Crystal & Symmetry & System & Method & Remark & Result \\
\hline
Ta2WSiC4 & P3m1 & - & MACE-MPA-0 (machine-learned potential) & - & lowest zone-center optical phonon frequency (negative if imaginary) 49.02 cm^-1 \\
Pt₃Ru & Pm-3m, no. 221 & - & PET-OMat-S (machine-learned potential) & - & lowest zone-center optical phonon frequency (negative if imaginary) 113.8 cm^-1 \\
AlRbPH & P6₃mc, no. 186 & +3% isotropic strain within the (0001) plane & DFT-LDA & - & lowest zone-center optical phonon frequency (negative if imaginary) 66.38 cm^-1 \\
NbTi₅ & P-62m, no. 189 & - & DFT (PBEsol) & - & lowest zone-center optical phonon frequency (negative if imaginary) 35.39 cm^-1 \\
Cd₂CaSr & Fm-3m, no. 225 & - & PET-MAD-S 1.6 (machine-learned potential) & - & lowest zone-center optical phonon frequency (negative if imaginary) 64.11 cm^-1 \\
LiScI4 & P2/m & - & r2SCAN+D3(BJ) & - & lowest zone-center optical phonon frequency (negative if imaginary) 51.03 cm^-1 \\
In₄RhIrSr₂ & Amm2, no. 38 & - & DFT (r2SCAN) & - & lowest zone-center optical phonon frequency (negative if imaginary) 73.65 cm^-1 \\
IrPtW₂ & Amm2, no. 38 & - & DFT (PBEsol) & - & lowest zone-center optical phonon frequency (negative if imaginary) 82.38 cm^-1; electron-phonon coupling strength λ 0.609; electron mean free path (EMFP) at 300 K 3.030 nm \\
Au₂PtTi & P4/mmm, no. 123 & - & PET-OMat-S (machine-learned potential) & - & lowest zone-center optical phonon frequency (negative if imaginary) 50.79 cm^-1 \\
chalcopyrite CuGaS2 & I-42d & - & PET-MAD-S 1.6 (machine-learned potential) & - & lowest zone-center optical phonon frequency (negative if imaginary) 73.49 cm^-1 \\
Ni₄PdCo & P3m1, no. 156 & ε_[11-20] = -1.2%, uniaxial & PET-OMat-S (machine-learned potential) & - & lowest zone-center optical phonon frequency (negative if imaginary) 63.30 cm^-1 \\
Pd2PtAl & P4/mmm & - & PET-OMat-S (machine-learned potential) & - & lowest zone-center optical phonon frequency (negative if imaginary) 98.99 cm^-1 \\
Sc₂SbTe & P4/mmm, no. 123 & - & hybrid DFT (HSE06) & - & lowest zone-center optical phonon frequency (negative if imaginary) 50.11 cm^-1 \\
CuNi₂Co & P4/mmm, no. 123 & at the lattice parameters of CoPt₂Cu & HSE12s & doubtful: the run may have ended in a false, metastable or unconverged electronic or spin state & lowest zone-center optical phonon frequency (negative if imaginary) -174.4 cm^-1 \\
NbTaLu₂Se₈ & C2, no. 5 & - & PET-OMAD-S (machine-learned potential) & - & lowest zone-center optical phonon frequency (negative if imaginary) 47.24 cm^-1 \\
SnCd₃Se₄ & I-42m, no. 121 & ε_[100] = -1%, uniaxial & hybrid DFT (HSE06) & - & lowest zone-center optical phonon frequency (negative if imaginary) 37.19 cm^-1 \\